Formula & Space group & Case & Method & Result \\
\hline
GeSiC2 & P-4m2 & +2.4% biaxial strain in the (001) plane, other dimensions held & r²SCAN & average distance from each atom to its closest neighbor 1.945 Å; minimum distance from Si to its nearest neighbors 1.927 Å; longest Si bond length in the first coordination shell 1.927 Å \\
Cs$_{3}$InCl$_{6}$ & R-3 & - & vdW-DF3-opt1 & ΔH$_{f}$ -1.90 eV/atom \\